Computed values

## rhombohedral F2NiPd (11-20) surface (R-3m), 8.6-Å-thick slab
BLYP results
work function: 3.99 eV

## PtNi3Si4 (P21/m), (010) surface, 6.8 Å film
DFT-PBEsol results
work function: 4.80 eV

## PdSb2Zr, (100)-oriented film, ~8 Å thick, indexed on the ordered crystal's axes, outermost Sb replaced by As
DFT-HSE06 results
remark: doubtful
density of electronic states g(E) within roughly 0.2 eV on either side of the Fermi level: 0.459 states/eV per atom

## trigonal CNS2Y4 (P-3m1)
OFR2 results
density of electronic states g(E) within roughly 0.4 eV on either side of the Fermi level: 0.257 states/eV per atom

## monoclinic HfPtSe3Te (Cm), isolated sheet, layer count 2
HSE06+D3(BJ) results
computed energy gap: 0.25 eV

## hexagonal C3InTa4 (P63/mmc), substitutional Ge impurity at the C site (site 1 of 2), with 5.56% germanium
DFT-PBEsol results
density of electronic states g(E) within roughly 0.4 eV on either side of the Fermi level: 0.285 states/eV per atom

## cubic perovskite BaNbO3, substitutional W impurity at the Nb site, sublattice concentration 1/7
DFT-PBEsol results
ΔE_sub: 2.29 eV

## orthorhombic As2Pd3 (010) surface (Ibam), 20.5-Å-thick slab
DFT-r2SCAN results
surface energy σ: 0.64 J/m²